First-principles data

Within r²SCAN+rVV10, the reaction HfCp(NMe2)3 → C11H22HfN3* + H* (by C-H scission; HfCp(NMe2)3 = (cyclopentadienyl)tris(dimethylamido)hafnium) at a full inhibitor layer of isopropanol (bound by iPrOH → C3H7O* + ½ H2; 3.8 per nm²) on bare ruthenium(0001) (1.57 nm² surface unit cell) (remark: the inhibitors move aside, over an unknown barrier) is found to have a d$_{TS}$(C–H), reacting atoms of 1.54 Å, a d$_{TS}$(H–Ru), reacting atoms of 1.65 Å and a d$_{TS}$(C–Ru), reacting atoms of 2.05 Å.